Crystal	Symmetry	Method	Bulk modulus K [GPa]
As4Se3S3	Cm	r2SCAN+rVV10	25
tetragonal Nb2SiBAs2	#115	DFT (r2SCAN)	172
InSnTe2	R-3m	DFT (r2SCAN)	44
orthorhombic AlGe2Se6	#21	r2SCAN+rVV10	27
tetragonal titanium oxysulfate	#85	r2SCAN+U	63
triclinic GeV2MoO10	#2	r2SCAN+U	55
monoclinic Mo36N19	#12	DFT (r2SCAN)	325
LiCuSi2B12	R3m	DFT (r2SCAN)	182